Mo0.238Nb0.762Si2 (P6222, No. 180), substitutionally disordered alloy; r2SCAN; formation energy from the elements: -0.51 eV atom⁻¹
pseudowollastonite-type BaGeO3 (C2/c, No. 15), Cl substituting for O, Wyckoff site 8f, x = 0.22, y = 0.41, z = 0.39, optimal growth conditions for forming this defect; r2SCAN with HSE06 band edges; formation energy with the Fermi level at midgap: 1.38 eV
KPO2F2(210) (Pnma, No. 62), F-terminated, with OF beneath, from the bulk band edges; HSE06; valence band maximum below the vacuum level: 8.59 eV
Sr2BN2F (Pnma, No. 62), C substituting for N, on the 4c site with fractional coordinates (0.15, 0.25, 0.93); r2SCAN with HSE06 band edges; number of unpaired electrons (q = +1): 2; number of unpaired electrons (q = 0): 1; number of unpaired electrons (q = -1): 0.00
α-quartz SiO2 (P3221), Hf on Si's site next to interstitial F; PBE0 (remark: the host may rearrange around Hf_Si–F_i(0); Hf_Si–F_i can rearrange into a lower defect); (0/1-) defect level above the top of the valence band: 2.28 eV
Ag2AlBSe4(102) (I-4, No. 82), Se-terminated, with Ag2AlBSe beneath, from the bulk band edges; r2SCAN; electron affinity χ: 3.98 eV
CaCuAs (P63/mmc, No. 194), Li substituting for Ca; HSE06; (0/1-) defect level above the top of the valence band: 0.00 eV; (0/1-) defect level below the bottom of the conduction band: 0.52 eV
Cu3TiO4 (P2/m), (11-1) surface, ending in O over O and Cu3Ti; r2SCAN+U; energy separation of unfilled surface states below the conduction-band bottom: 0.13 eV; direction-averaged surface stress (tensile positive): 2.6 N/m